| crystal | symmetry | case | functional | computed band-gap energy [eV] |
|---|---|---|---|---|
| triclinic ordered Ba₀.₅Sr₀.₅AgO₄ | P1, No. 1 | lattice parameters set to BaSrCu₂O₈ values | evGW0@PBEsol | 2.1 |
| orthorhombic VTi₂Si₃ | Amm2, No. 38 | +1% isotropic strain within the (010) plane | LDA | 0.0 |
| AuCl3 | P21/c | at 2 GPa | TASK | 1.5 |
| trigonal Sn₃As₂Se₆ | P3̄, No. 147 | - | HSE06 | 0.3 |
| As4S3Te3 | - | sheet | PBEsol | 0.8 |
| YCo2Si2 | I4/mmm | - | HSE06 | 0.0 |
| C5H5Cl3Ti | P21/m | at 2 GPa | HSE06+D3(BJ) | 3.7 |
| monoclinic Zn₂CaCs₂S₄ | C2/m, No. 12 | - | HSE06 | 3.6 |